{"compound": "Sr3Cr2O8", "space_group": "P-1, #2", "method": "r2SCAN+U", "nearest neighbours (Cr–O) [Å]": 1.68, "nearest neighbours (Sr–O) [Å]": 2.41}
{"compound": "K2Au2SnS4", "space_group": "P-1, #2", "method": "r2SCAN+rVV10", "nearest neighbours (Au–S) [Å]": 2.30, "nearest neighbours (Sn–S) [Å]": 2.40, "nearest neighbours (K–S) [Å]": 3.17}
{"compound": "K2PbCdCl6", "space_group": "P4mm, #99", "method": "r2SCAN+rVV10", "nearest neighbours (Cd–Cl) [Å]": 2.51, "nearest neighbours (Pb–Cl) [Å]": 2.79, "nearest neighbours (K–Cl) [Å]": 3.27}
{"compound": "RbGeB3O7", "space_group": "Pna2_1, #33", "method": "r²SCAN", "nearest neighbours (B–O) [Å]": 1.35, "nearest neighbours (Ge–O) [Å]": 1.73, "nearest neighbours (Rb–O) [Å]": 2.87}
{"compound": "HfPd5Zn4", "space_group": "P4/mmm, #123", "method": "r²SCAN", "nearest neighbours (Pd–Zn) [Å]": 2.62, "nearest neighbours (Hf–Pd) [Å]": 2.86}
{"compound": "Cs2SnICl3", "space_group": "I4mm, #107", "method": "r2SCAN+rVV10", "nearest neighbours (Sn–Cl) [Å]": 2.70, "nearest neighbours (Sn–I) [Å]": 3.27, "nearest neighbours (Cs–Cl) [Å]": 3.57}
{"compound": "Sc2Mg2Au3", "space_group": "R-3m", "method": "r²SCAN", "nearest neighbours (Sc–Au) [Å]": 2.77, "nearest neighbours (Mg–Au) [Å]": 2.81}
{"compound": "SrCoIn4", "space_group": "Pmma", "method": "r²SCAN", "nearest neighbours (Co–In) [Å]": 2.54, "nearest neighbours (Sr–Co) [Å]": 3.25}
{"compound": "KSrMnBr5", "space_group": "C2/c, #15", "method": "r2SCAN+U+rVV10", "nearest neighbours (Mn–Br) [Å]": 2.51, "nearest neighbours (Sr–Br) [Å]": 2.93, "nearest neighbours (K–Br) [Å]": 3.19}
{"compound": "Y5Rh2Ge", "space_group": "I4/mcm", "method": "r²SCAN", "nearest neighbours (Y–Rh) [Å]": 2.87, "nearest neighbours (Y–Ge) [Å]": 3.21}
{"compound": "KEuHgSb", "space_group": "F-43m", "method": "r2SCAN+rVV10", "nearest neighbours (Eu–Hg) [Å]": 3.43, "nearest neighbours (K–Hg) [Å]": 3.43, "nearest neighbours (K–Sb) [Å]": 3.43}
{"compound": "MgB4O7", "space_group": "Cmcm, #63", "method": "r²SCAN", "nearest neighbours (B–O) [Å]": 1.43, "nearest neighbours (Mg–O) [Å]": 2.03}